Crystal; Symmetry; System; Functional; Remark; Result
ZnCdMgTe3; P3m1; substitutional B impurity at the Zn site, 1 in 4; PBE; doubtful: the moment doesn't fit the electron count, so bands are partly filled on this k-mesh; "net spin moment of the cell 0.556 μB; largest spin moment on one atom 0.122 μB"
TaNb3CN3; P4mm; -; PBE; -; density of states within about 0.4 eV of the Fermi level 0.408 states/eV per atom
LaRu2P2; I4/mmm; (101)-oriented surface, thickness t = 3.8 Å; PW91; -; density of states within about 0.2 eV of the Fermi level 1.190 states/eV per atom
Mo2As2O; R-3m; (0001)-oriented surface, thickness t = 6.3 Å; r2SCAN; -; density of states within about 0.2 eV of the Fermi level 0.963 states/eV per atom
TiCoNiAl; P4mm; (110)-oriented surface, thickness t = 6.2 Å; PBE; doubtful: it includes the strain energy of another functional's geometry; surface energy 1.75 J/m2
BiSb3Te6; Cm; atomically thin sheet, 2-layer stack; PBE+D3(BJ); -; "mean distance to the nearest neighbour 2.905 Å; height between the outermost atoms 9.754 Å; mean spacing of the layers 6.125 Å"
Sc3Sb5Te12; -; atomically thin sheet; HSEsol; doubtful: it includes the strain energy of another functional's geometry; energy of mixing from Sc2Te3 and Sb2Te3 as such sheets -11.18 meV/atom
RuIr2NiSi8; P2/m; -; PET-OMat-S (machine-learned potential); -; energy of formation -0.42 eV/atom